Calculated properties

When Cu2TlInSe4 in I-4 (1 + 1 superlattice) is calculated with r2SCAN, the theoretical density is 6.290 g/cm³, the ⟨d_NN⟩ is 2.479 angstrom, the a is 5.847 angstrom, the lattice parameter c is 11.77 angstrom, the average distance between In and its 4 nearest neighbours is 2.628 angstrom and the average distance between Tl and its 4 nearest neighbours is 2.715 angstrom.
We ran PET-OMat-S (machine-learned potential) on rhombohedral Sr-Ni-Au compound SrNiAu2 in #160 and found that its stiffness matrix element C44 is 14.31 GPa, its maximum zone-centre vibrational frequency of the computational cell is 186.5 cm-1, its ν_H is 0.340, its longitudinal acoustic velocity (polycrystalline average) is 2.919 km s⁻¹, its polycrystalline transverse sound velocity is 1.439 km s⁻¹ and its Debye temperature from elastic constants is 169.4 K.
When tetragonal Ni-Ag-In compound NiAgIn4 in #125 (superlattice with 1/1 periodicity) is calculated with AM05, the density of states within about 0.4 eV of the Fermi energy is 0.448 states/eV per atom.
We ran MS1 on CsAuSeS in Pmc21 (2 + 2 superlattice) (remark: doubtful) and found that its hole eff. mass (directional harmonic avg.) is 1.292 m₀.
When hexagonal V-Sn compound VSn in #191 is calculated with RPA@r2SCAN, the heat of formation is -0.15 eV/atom.
We ran PET-OMAD-S (machine-learned potential) on hexagonal Cs2Zn2AsP in #187 (superlattice with 1/1 periodicity) and found that its volume per atom is 28.6 Å³/atom.
We ran MACE-MPA-0 (machine-learned potential) on tetragonal Mg-Li-Y compound Mg2LiY in #123 (superlattice with 1/1 periodicity) and found that its heat of formation is -0.06 eV/atom.
We ran MS0 on a free-standing 2D crystal of Mg2Ga2S5 (magnesium gallium sulfide) (bilayer, parallel stacking, S over S) and found that its IP is 5.77 eV.